According to SevenNet-0 (machine-learned potential), Mg3Pd4Al2 in P-3m1 has a VRH shear modulus G of 15.74 GPa, a Young's modulus (Voigt–Reuss–Hill average) of 45.04 GPa, an elastic stiffness coefficient c11 of 146.6 GPa, an elastic stiffness coefficient c12 of 110.8 GPa, an elastic stiffness coefficient c13 of 74.46 GPa and an elastic stiffness coefficient c33 of 161.2 GPa.

According to r2SCAN, CsPbI3 in Cmcm has a VRH shear modulus G of 6.47 GPa, a Young's modulus (Voigt–Reuss–Hill average) of 16.94 GPa, a Poisson's ratio ν_H in the Hill approximation of 0.309, an isotropic aggregate V_P of 2.143 km/s, a v_t (polycrystal) of 1.127 km/s and a Debye temperature from elastic constants of 104.0 K.

According to SevenNet-0 (machine-learned potential), BaCaCdAsBi in Cmc2_1 has a VRH shear modulus G of 6.92 GPa, a Young's modulus (Voigt–Reuss–Hill average) of 19.03 GPa, a Poisson's ratio ν_H in the Hill approximation of 0.375, an isotropic aggregate V_P of 2.433 km/s, a v_t (polycrystal) of 1.088 km/s and a Debye temperature from elastic constants of 114.4 K.

At the MACE-MPA-0 (machine-learned potential) level, VCo3Ni4 in I4/mmm shows a VRH shear modulus G of 120.8 GPa, a Young's modulus (Voigt–Reuss–Hill average) of 308.7 GPa, an elastic stiffness coefficient c11 of 334.7 GPa, an elastic stiffness coefficient c12 of 192.8 GPa, an elastic stiffness coefficient c13 of 159.2 GPa and an elastic stiffness coefficient c33 of 393.2 GPa.

At the PET-OMat-S (machine-learned potential) level, Sc6GeS5 in C2/m shows a VRH shear modulus G of 52.02 GPa, a Young's modulus (Voigt–Reuss–Hill average) of 131.8 GPa, a Poisson's ratio ν_H in the Hill approximation of 0.267, an isotropic aggregate V_P of 6.577 km/s, a v_t (polycrystal) of 3.709 km/s and a Debye temperature from elastic constants of 465.3 K.

According to PBEsol, SrCaCuN in Cmcm has a VRH shear modulus G of 29.84 GPa, a Young's modulus (Voigt–Reuss–Hill average) of 74.35 GPa, a Poisson's ratio ν_H in the Hill approximation of 0.246, an isotropic aggregate V_P of 4.633 km/s, a v_t (polycrystal) of 2.690 km/s and a Debye temperature from elastic constants of 323.9 K.

According to SevenNet-l3i5 (machine-learned potential), Co2Cu5Al5 in P3m1 has a VRH shear modulus G of 44.06 GPa, a Young's modulus (Voigt–Reuss–Hill average) of 119.3 GPa, an elastic stiffness coefficient c11 of 177.3 GPa, an elastic stiffness coefficient c12 of 109.1 GPa, an elastic stiffness coefficient c13 of 104.9 GPa and an elastic stiffness coefficient c33 of 239.7 GPa.

According to r2SCAN, Ti2CuAl3 in P6_3/mmc (remark: doubtful) has a VRH shear modulus G of 94.58 GPa, a Young's modulus (Voigt–Reuss–Hill average) of 227.3 GPa, an elastic stiffness coefficient c11 of 255.1 GPa, an elastic stiffness coefficient c12 of 57.84 GPa, an elastic stiffness coefficient c13 of 62.74 GPa and an elastic stiffness coefficient c33 of 266.2 GPa.